Calculated properties

Q: What does B3LYP-D4/C-PCM give for the transition state in the aqueous oxidation of the Ge-H bond of Ge(GeH3)3-H (a cluster model of germanium) by H2SO5 (3 further explicit waters, etchant at 1 mol/L, its parts already together, one-step oxidation; at this point: Ge-O forms, H-O forms, Ge-H breaks and O-O breaks)?
A: The length of the Ge–H bond to the leaving group is 1.628 Å, the imaginary-mode frequency νi (magnitude) is 770 cm-1, the Ge···O distance for the bond being formed is 3.045 Å and the entering group–reaction centre–leaving group angle is 10 degrees.

Q: What does B3LYP-D4/C-PCM give for the transition state in the aqueous cleavage of the Ge-H bond of GeH(SiH3)2-H (a cluster model of SiGe) by F⁻ with NH4⁺ (3 further explicit waters, etchant at 1 mol/L, its parts already together, direct path with no adduct; at this point: Ge-F forms, Ge-N forms, Ge-H breaks and H transfer)?
A: The length of the Ge–H bond to the leaving group is 1.998 Å and the imaginary-mode frequency νi (magnitude) is 537 cm-1.

Q: What does ωB97X-D3(BJ) give for the transition state for the gas-phase protolysis reaction GeH4 + HBr → GeH3Br + H2 (on the singlet potential energy surface)?
A: The r(Ge–H) for the bond being broken is 1.83 Å, the MBO(Ge–H) for the breaking bond is 0.35, the r(H–Br) for the bond being broken is 1.94 Å, the MBO(H–Br) for the breaking bond is 0.24, the incipient Ge–Br bond distance is 2.81 Å and the forming-bond Ge-Br Mayer BO is 0.46.